Task: estimate the DFT-PBEsol result for Ba2SrSO6 [Fm-3m].
Answer: modulus of rigidity (Hill average) 64.36 GPa, modulus of elasticity (Hill average) 165.1 GPa, ν_H 0.282, longitudinal wave speed c_L in a polycrystal 5.921 km/s and transverse elastic wave velocity in the polycrystal 3.262 km/s

Task: estimate the DFT-PBE result for Sr2PbTiO6 [I4/m] (remark: doubtful).
Answer: hole effective mass m_h* harmonically averaged over directions 2.446 m_e

Task: estimate the DFT-PBEsol result for GaInO3 [P63/mmc] (on the lattice of ScInO3).
Answer: hole effective mass m_h* harmonically averaged over directions 1.553 m_e

Task: estimate the DFT (LDA) result for NiZnSn2 [P-3m1] ((0001)-plane biaxial strain: -1%).
Answer: volume 18 Å^3/atom